Simulation summary

| Formula | Case | Theory | Remark | Result |
|---|---|---|---|---|
| nitrogen substituting for oxygen in amorphous InGaZnO4 with a low density of 4.75 g/cm³ | at an O site originally bonded to Ga at 1.84 Å, In at 2.04 Å, In at 2.11 Å | r2SCAN | a learned potential made the glass; not checked against measurements, and a related check on crystals missed; a single hole may be bound too weakly; one site in one model; the holes would rather be in the valence band | effective correlation energy U 1.22 eV |
| N_O in amorphous In-Ga-Zn-O (In:Ga:Zn = 1:4:1) | at an O site originally bonded to Ga at 1.82 Å, Ga at 2.03 Å, Ga at 2.18 Å, In at 2.34 Å | HSE06 | a learned potential made the glass; not checked against measurements, and a related check on crystals missed; a single hole may be bound too weakly; one site in one model | effective correlation energy U -0.07 eV |
| C substituting for Si close to the interface of SiO2 with the polar 4H-SiC surfaces | 6.4 Å into the 4H-SiC from interface 2, the C face, (000-1), of 4H-SiC against SiO2, at a site bonded to 4 C | r2SCAN | one site in one model; the same calculation in HSE06 missed its lab check | effective correlation energy U (charge 0) 4.07 eV |
| peroxide defect formed by hole self-trapping (charge state +2) in amorphous In-Ga-Zn-O (In:Ga:Zn = 4:1:1) | on atoms within a few Å of an O site at the top of the valence band, originally bonded to In at 2.05 Å, In at 2.11 Å, In at 2.15 Å | DD-PBE0 | a learned potential made the glass; not checked against measurements, and a related check on crystals missed; a single hole may be bound too weakly; one site in one model | effective correlation energy U -0.18 eV |
| peroxide O-O dimer (self-trapped holes, defect charge +2) in amorphous In-Zn-O (1:3 In:Zn) | mean over sites at the top of the valence band | HSE06 (relaxed in HSE06) | a learned potential made the glass; not checked against measurements, and a related check on crystals missed | effective correlation energy U -0.59 eV |
| peroxide defect formed by hole self-trapping (charge state +2) in amorphous In-Ga-Zn-O (In:Ga:Zn = 1:3:2) | on atoms within a few Å of an O site at the top of the valence band, originally bonded to Zn at 1.93 Å, Zn at 2.07 Å, In at 2.09 Å, Zn at 2.14 Å | r2SCAN | a learned potential made the glass; not checked against measurements, and a related check on crystals missed; a single hole may be bound too weakly; one site in one model; the holes would rather be in the valence band | effective correlation energy U 0.10 eV |
| an N vacancy near the interface of pseudomorphic Al0.25Ga0.75N on GaN(0001) | 1.6 Å into the Al0.25Ga0.75N from interface 2, the N face, (000-1), of GaN against Al0.25Ga0.75N, at a site bonded to 1 Al + 3 Ga | r2SCAN | one site in one model; the same calculation in HSE06 missed its lab check | effective correlation energy U (charge +2) -0.03 eV; effective correlation energy U (charge +1) 2.60 eV; effective correlation energy U (charge 0) 0.25 eV |
| interstitial O2 molecule in amorphous In-Ga-Zn oxide (In:Ga:Zn = 1:1:2) | at a site beside a void where it rests at charge 0 as a triplet O2 molecule, with O bonded to no metal, and O bonded to no metal | HSE06 (relaxed in HSE06) | a learned potential made the glass; not checked against measurements, and a related check on crystals missed; one site in one model | effective correlation energy U 0.00 eV |
| interstitial H near the interface of amorphous Al2O3 on amorphous InGaZnO4 | 5.2 Å into the amorphous Al2O3 from interface 2, bonded to 1 O at charge +1, bonded to 1 Al at charge -1 | r2SCAN | one site in one model; the same calculation in HSE06 missed its lab check | effective correlation energy U (charge 0) -3.29 eV |
| peroxide O-O dimer (self-trapped holes, defect charge +2) in amorphous Ga-Zn-O (1:2 Ga:Zn) | on atoms within a few Å of an O site at the top of the valence band, originally bonded to Zn at 1.81 Å, Zn at 1.89 Å, Zn at 1.89 Å | r2SCAN | a learned potential made the glass; not checked against measurements, and a related check on crystals missed; a single hole may be bound too weakly; one site in one model; includes a lasting rearrangement of the glass; a lower form of another sort isn't counted; the holes would rather be in the valence band | effective correlation energy U -0.56 eV |
| H atom in an interstitial position near the boundary between orthorhombic Hf0.5Zr0.5O2(100) and amorphous SiO2 | 0.9 Å into the amorphous SiO2 from interface 1, bonded to 1 O at charge +1, bonded to 1 Si at charge -1 | r2SCAN | one site in one model; the H stays a proton, with its electrons on the stack's own atoms; the same calculation in HSE06 missed its lab check | effective correlation energy U (charge 0) -3.05 eV |
| interstitial O2 molecule in amorphous In-Ga-Zn oxide (In:Ga:Zn = 2:1:1) | at a site beside a void where it rests at charge 0 as a triplet O2 molecule, with O bonded to In at 2.61 Å, and O bonded to Zn at 2.30 Å | r2SCAN | a learned potential made the glass; not checked against measurements, and a related check on crystals missed; one site in one model; includes a lasting rearrangement of the glass | effective correlation energy U 0.21 eV |
| near-interfacial oxygen vacancy in the Al2O3/GaN(0001) system | 1.1 Å into the amorphous Al2O3 from interface 1, the Ga face, (0001), of GaN against Al2O3, at a site bonded to 2 Al + 1 Ga | TASK | one site in one model; includes a wider rearrangement of the stack; not converged with the cell's size; a lower structure may be missing; the same calculation in HSE06 missed its lab check | effective correlation energy U (charge +1) -0.38 eV |
| near-interface O vacancy in a-Al2O3/β-Ga2O3(-201) | 5.4 Å into the amorphous Al2O3 from interface 2, at a site bonded to 3 Al | HSE06 | one site in one model; not converged with the cell's size; a lower structure may be missing; this method missed its lab check | effective correlation energy U (charge +1) -0.98 eV |
| an O vacancy near the interface of HfO2/SiO2 on Si(110) | 1.5 Å into the amorphous HfO2 from interface 2, the first interface of SiO2 with HfO2, at a site bonded to 3 Hf | r2SCAN | one site in one model; a lower structure may be missing; the same calculation in HSE06 missed its lab check | effective correlation energy U (charge +1) 0.62 eV |
| threefold-coordinated Si atom bonded to two Si and one O, close to the interface of Al2O3/SiO2 on Si(001) | 0.5 Å into the Si from interface 4, the lower (001) face of Si against SiO2 | TASK | one site in one model; the same calculation in HSE06 failed its lab check | effective correlation energy U (charge 0) 0.99 eV |